[rev-vdW-DF2] I/MoSi2(110) (atomic adlayer, tetragonal substrate, Mo/Si termination), in-plane cell area 1.25 nm² (remark: not checked against measurements): ΔEf per adsorbate at 5.6 nm^-2 vs. I2(g), mean = -1.81 eV, ΔEf per adsorbate at 6.4 nm^-2 vs. I2(g), mean = -1.60 eV, ΔEf per adsorbate at 7.2 nm^-2 vs. I2(g), mean = -1.47 eV
[optB88-vdW//rev-vdW-DF2] atomic H adlayer on Mo(321), in-plane cell area 1.11 nm²: ΔEf per adsorbate at 16.2 nm^-2 vs. H2(g), mean = -0.61 eV, ΔEf per adsorbate at 21.6 nm^-2 vs. H2(g), mean = -0.49 eV, ΔEf per adsorbate at 23.4 nm^-2 vs. H2(g), mean = -0.42 eV
[RPBE//rev-vdW-DF2] acac-covered Ru(0001), 1.59 nm² cell, acac: acetylacetonate (remark: not checked against measurements; a forced packing, past saturation): adsorbate formation energy, averaged over all adsorbates at 5.0/nm², with respect to CH4(g), H2O(g) and H2(g) = 7.68 eV